Calculated properties

As measured, CuS (P63/mmc) has a formation enthalpy of -53.1 kJ/mol (covellite, 298.15 K). With GGA-PBE, we obtain for hexagonal CuS (remark: doubtful: it includes the strain energy of another functional's geometry) a formation enthalpy of -0.2 eV atom⁻¹.
With GGA-PBE, we obtain for monoclinic VW2Si6 (vanadium tungsten silicide) (C2/m, #12) a formation enthalpy of -0.4 eV atom⁻¹.
With PBE+D3(BJ), we obtain for a sheet of Si3GeC2O4 (C2) (1 layer) a formation enthalpy of -1.3 eV atom⁻¹.
Calculations on an isolated sheet of Bi2SSb2SeTe4 with PBE+D3(BJ) (remark: doubtful: it includes the strain energy of another functional's geometry) yield a formation enthalpy of -0.2 eV atom⁻¹.
With WC, we obtain for tetragonal HfZrO4 (hafnium zirconium oxide) (I41/a, #88) (remark: doubtful: it includes the strain energy of another functional's geometry) a formation enthalpy of -3.5 eV atom⁻¹.
Calculations on triclinic AgCuILiS3Te (P1, #1) with GGA-PBE yield a formation enthalpy of -0.3 eV atom⁻¹.
Calculations on orthorhombic TiTaCoAl3 intermetallic (Amm2, #38) with GGA-PBEsol yield a formation enthalpy of -0.3 eV atom⁻¹.
With PET-MAD-S 1.6+D3(BJ) (machine-learned potential), we obtain for CuPt-ordered AsIn2P a formation enthalpy of -0.4 eV atom⁻¹.
Calculations on rhombohedral GeS2Sb2Te2 (R3m, #160) with r2SCAN+rVV10 (remark: doubtful: it includes the strain energy of another functional's geometry) yield a formation enthalpy of -0.1 eV atom⁻¹.
Calculations on orthorhombic GeSiW (Fmm2, #42) with MACE-MPA-0 (machine-learned potential) yield a formation enthalpy of -0.1 eV atom⁻¹.
With GGA-PBEsol, we obtain for beta-O7Si2Y2 a formation enthalpy of -3.3 eV atom⁻¹.
With rVV10, we obtain for SnZnSSe (R3m) (remark: doubtful: it includes the strain energy of another functional's geometry) a formation enthalpy of -0.5 eV atom⁻¹.
Calculations on monoclinic Al3Ga6InP12Sb2 (C2, #5) with GGA-PBEsol yield a formation enthalpy of -0.2 eV atom⁻¹.
With GGA-PBE, we obtain for orthorhombic PdAuSn8 intermetallic (C222, #21) a formation enthalpy of -0.2 eV atom⁻¹.
With GGA-PBEsol, we obtain for PdNiGe2 (P21/m) a formation enthalpy of -0.4 eV atom⁻¹.
With DFT-LDA, we obtain for a sheet of In3GaSe4 (Cm) (1 layer) (remark: doubtful: it includes the strain energy of another functional's geometry) a formation enthalpy of -0.4 eV atom⁻¹.